DFT results

Formula & Case & Functional & Remark & Result \\
\hline
Al_Si in the topmost plane of tetragonal MoSi2(112) (Si termination) & - & rev-vdW-DF2 & this method missed its lab check on pure metals & substitution energy of Al for Si relative to bulk Al and bulk Si -0.31 eV; solute segregation energy (zero at the corresponding site 4.4 Å deep, negative where this site is more stable) -0.48 eV \\
Pt_Ti defect at a depth of 4.5 Å in Si-terminated C49-TiSi2(021) & axes a < c < b, Pt relaxes off the site & BEEF-vdW on rescaled rev-vdW-DF2 geometries & the same calculation in rev-vdW-DF2 missed its lab check on pure metals; the real surface would probably be partly covered by its own adatoms & substitution energy of Pt for Ti relative to bulk Pt and bulk Ti 2.51 eV \\